Computed values

Calculations on CuSe3SrY (P2_1/m) with r2SCAN+rVV10 shifted to the HSE06 gap yield a long-wavelength limit of the optical refractive index n_∞ of 2.51, an optical dielectric constant of 6.28, a refractive index n (λ = 589 nm) of 2.72, a long-wavelength Δn of 0.087, a refractive-index anisotropy at 589 nm of 0.142 and a photon energy at which the direct absorption coefficient reaches 1 μm⁻¹ of 2.38 eV.